HSE06 (relaxed in HSE06) run on F_O in low-density a-InGaZnO4 (4.75 g/cm³), O site with d(O–Ga) = 1.80 Å and d(O–Zn) = 1.91, 2.10 Å in the defect-free cell (remark: a learned potential made the glass; not checked against measurements; one site in one model) finished: ΔE for filling V_O with ½F2 (q = 0 → +1, EF = E_CBM, negative if favorable) = -3.82 eV, ΔE for filling V_O with ½F2 (q = +2 → +1, EF = E_CBM, negative if favorable) = -5.92 eV
ωB97M-V without VV10//ωB97X-D3(BJ) run on gaseous HfCpBr, name: bromo(cyclopentadienyl)hafnium (remark: not checked against measurements; a ground state's spin is unsure; spin-contaminated) finished: orientationally averaged static electronic polarizability = 18.6 Å3
ωB97M(2) with measured sublimation enthalpies and rev-vdW-DF2's formation energy of the solid run on reaction 1/2 [RhCl(PF3)2]2(g) + 3/2 SiH2Cl2(g) → RhSi(s) + 2 PF3(g) + 1/2 SiCl2(g) + 3 HCl(g) (remark: the same calculation in ωB97M-V missed its lab check) finished: ΔH_298K for the reaction = 1.62 eV
DFT (r2SCAN) run on monoclinic hafnium dioxide, Sr dopant on a Hf site next to a S dopant on an O site, C1-symmetric defect at the 3-fold O site, q = +4 finished: mean S–O distance (defect S to 3 O neighbours) = 1.552 angstrom, net integrated spin magnetization = 0 Bohr magnetons
ωB97M-V//ωB97X-D3(BJ) run on gas-phase dissociative ionization e⁻ + ZnH(tBu) → ZnH + tBu⁺ + 2 e⁻ (remark: not checked against measurements; unsure, as CCSD(T) disagrees) finished: minimum energy thermochemically required for the reaction at 0 K = 9.13 eV
r2SCAN+rVV10 run on lone cobalt adatom on suspended monolayer graphene with a subnanometre pore of one missing C6 ring, its 6 rim atoms replaced by nitrogen, at the relaxed adatom position (remark: the spin state depends on the k-mesh) finished: local magnetic moment on the Co atom from Hirshfeld partitioning = 2.30 Bohr magnetons, total spin moment of the cell = 2.99 Bohr magnetons
HSE06 ΔSCF on r2SCAN+rVV10 geometries run on (2×1)-reconstructed Si(100) surface with one Si–NH2 and one Si–H per dimer, all Si–NH2 on the same side of the row, Mo atom (in Cl2MoO; bonded to O and 2 Cl, and to 2 N of the surface) of reacted MoO2Cl2 (split into Cl2MoO (on N) and O (on Si)), surface coverage 0.85 nm⁻² (remark: not checked against measurements; other products may be lower; less sure, as electrons probably drifted into a level that the hole pulls down; less sure for a transition metal in a compound) finished: chemical shift of the molybdenum 3d5/2 binding energy relative to Mo with 2 O and 2 Cl neighbours in MoO2Cl2 vapour = -6.17 eV
DFT (r2SCAN) run on hexagonal titanium (P63/mmc, No. 194), coherent twin interface on the (10-11) plane (remark: rough) finished: dilatation normal to the fault plane = 0.10 angstrom